transition-state theory on RPBE//r2SCAN+rVV10 gives the etch step (*Si)2(*SiBr)SiBr + Br2(g) → (*Si)2SiBr2 + *SiBr2 (Br2 breaking the Si-Si dimer bond) on Si(100)(2×1)-Br, one Br atop each dimer atom (surface unit cell of 1.18 nm²) (remark: r2SCAN+rVV10 missed its lab check on barriers; a lower path may exist) a lg(r/s⁻¹) per free surface site at 25 °C, starting from the gas at a pressure of 1 Torr of -27.8, a lg(r/s⁻¹) per free surface site at 250 °C, starting from the gas at a pressure of 1 Torr of -15.0 and a lg(r/s⁻¹) per free surface site at 600 °C, starting from the gas at a pressure of 1 Torr of -8.1. transition-state theory on RPBE//r2SCAN+rVV10 gives the reaction Ge2H6(g) → GeH3* + GeH3* (dissociative adsorption; the two halves go to the two atoms of one dimer) at whichever two nearby dimer atoms give the lowest path (bare Ge and bare Ge) on clean Ge(001)-(2×1) surface, εxx = εyy = +1.5% (surface cell area 2.64 nm²) (remark: r2SCAN+rVV10 missed its lab check on barriers; a lower path may exist) a log rate (base 10, s⁻¹ per free site) with the gas at 1 Torr as the initial state, at 300 °C of -7.8, a log rate (base 10, s⁻¹ per free site) with the gas at 1 Torr as the initial state, at 400 °C of -6.3 and a log rate (base 10, s⁻¹ per free site) with the gas at 1 Torr as the initial state, at 500 °C of -5.2. transition-state theory on rev-vdW-DF2//r2SCAN+rVV10 predicts that the etch step (*O)SiF3 + COF2(g) → *OCOF + SiF4(g) (COF2 breaking the last Si-O back bond; once the site has reacted with 2 HF) on α-cristobalite SiO2 cut along the (101) plane and hydroxylated to 4.9 Q³ Si–OH groups per nm² (1.63 nm² supercell) (remark: r2SCAN+rVV10 missed its lab check on barriers) has a log10 of the rate of passage through the TS in s⁻¹ per free site from the gas-phase reactant at 1 Torr and 25 °C of -35.4, a log10 of the rate of passage through the TS in s⁻¹ per free site from the gas-phase reactant at 1 Torr and 250 °C of -20.9, a log10 of the rate of passage through the TS in s⁻¹ per free site from the gas-phase reactant at 1 Torr and 600 °C of -12.9, a log10 k (k in s⁻¹, reaction from the adsorbed state, 25 °C) of -29.2, a log10 k (k in s⁻¹, reaction from the adsorbed state, 250 °C) of -12.8 and a log10 k (k in s⁻¹, reaction from the adsorbed state, 600 °C) of -4.1. transition-state theory on rev-vdW-DF2//r2SCAN+rVV10 gives the reaction SiH2Cl2(g) → SiH2Cl* + Cl* (dissociative adsorption) at two bonded surface atoms (bare Ge and bare Ge) on otherwise hydrogen-covered silicon (110) surface (surface cell area 1.25 nm²) (remark: r2SCAN+rVV10 missed its lab check on barriers) a log rate (base 10, s⁻¹ per free site) with the gas at 1 Torr as the initial state, at 400 °C of -0.4, a log rate (base 10, s⁻¹ per free site) with the gas at 1 Torr as the initial state, at 600 °C of 0.0, a log rate (base 10, s⁻¹ per free site) with the gas at 1 Torr as the initial state, at 800 °C of 0.3, a log rate (base 10, s⁻¹ per free site) with the gas at 1 Torr as the initial state, at 1000 °C of 0.5, a log10 of the surface reaction rate constant in s⁻¹, starting from the adsorbed state, at 400 °C of 8.3 and a log10 of the surface reaction rate constant in s⁻¹, starting from the adsorbed state, at 600 °C of 9.0. transition-state theory on rev-vdW-DF2//r2SCAN+rVV10 predicts that the reaction AsH3(g) → AsH2* + H* (dissociative adsorption) at the two atoms of one dimer (bare Si and bare Si) on clean Si(001)-2×1, with one P atom in the nearest like top site that isn't bonded to the site (2.36 nm² cell) (remark: r2SCAN+rVV10 missed its lab check on barriers) has a log rate (base 10, s⁻¹ per free site) with the gas at 1 Torr as the initial state, at 400 °C of 4.0, a log rate (base 10, s⁻¹ per free site) with the gas at 1 Torr as the initial state, at 600 °C of 3.7, a log rate (base 10, s⁻¹ per free site) with the gas at 1 Torr as the initial state, at 800 °C of 3.5 and a log rate (base 10, s⁻¹ per free site) with the gas at 1 Torr as the initial state, at 1000 °C of 3.4. transition-state theory on rev-vdW-DF2//r2SCAN+rVV10 predicts that the reaction N-Ti(NMe2)3* + NH3 → N-Ti(NH2)(NMe2)2* + HNMe2 (co-reactant's ligand exchange; following N-H* + Ti(NMe2)4 → N-Ti(NMe2)3* + HNMe2; the grafted Ti is bonded to one NH of the surface) on β-Si3N4 (0001) surface with NH2 and NH densities of 6.0 and 6.0 nm⁻², respectively (surface cell area 1.50 nm²) (remark: r2SCAN+rVV10 missed its lab check on barriers) has a log rate (base 10, s⁻¹ per free site) with the gas at 1 Torr as the initial state, at 100 °C of -3.2, a log rate (base 10, s⁻¹ per free site) with the gas at 1 Torr as the initial state, at 200 °C of -2.0, a log rate (base 10, s⁻¹ per free site) with the gas at 1 Torr as the initial state, at 300 °C of -1.2, a log rate (base 10, s⁻¹ per free site) with the gas at 1 Torr as the initial state, at 400 °C of -0.6, a log10 of the surface reaction rate constant in s⁻¹, starting from the adsorbed state, at 100 °C of 4.4 and a log10 of the surface reaction rate constant in s⁻¹, starting from the adsorbed state, at 200 °C of 6.3. transition-state theory on HSE06-D3(BJ)//r2SCAN+rVV10 predicts that the ligand transfer F* + SiCl4 → Cl* + SiFCl3, which hands Cl to a top Ga atom (originally bonded to 3 F and 2 O; already with 2 Cl in place of as many F) on fluorinated (010)-oriented beta-phase Ga2O3, fluorine areal density 11.6×10¹⁴ cm⁻² (surface unit cell of 1.37 nm²) (remark: r2SCAN+rVV10 missed its lab check on barriers; the surface is metastable, as it has a lower form) has a lg(r/s⁻¹) per free surface site at 150 °C, starting from the gas at a pressure of 1 Torr of -17.9, a lg(r/s⁻¹) per free surface site at 250 °C, starting from the gas at a pressure of 1 Torr of -14.2, a lg(r/s⁻¹) per free surface site at 350 °C, starting from the gas at a pressure of 1 Torr of -11.7, a log10 of the surface reaction rate constant in s⁻¹ at 150 °C, from the adsorbed state of -13.4, a log10 of the surface reaction rate constant in s⁻¹ at 250 °C, from the adsorbed state of -8.5 and a log10 of the surface reaction rate constant in s⁻¹ at 350 °C, from the adsorbed state of -5.1. transition-state theory on rev-vdW-DF2//r2SCAN+rVV10 gives the reaction H2S(g) → SH* + H* (dissociative adsorption) at the two atoms of one dimer (bare As and bare As) on bare c(4×4)β-reconstructed GaAs(001) surface (at the center dimer of a dimer block, 1.28 nm² supercell) (remark: r2SCAN+rVV10 missed its lab check on barriers) a log rate (base 10, s⁻¹ per free site) with the gas at 1 Torr as the initial state, at 400 °C of -5.2, a log rate (base 10, s⁻¹ per free site) with the gas at 1 Torr as the initial state, at 550 °C of -3.7 and a log rate (base 10, s⁻¹ per free site) with the gas at 1 Torr as the initial state, at 700 °C of -2.6.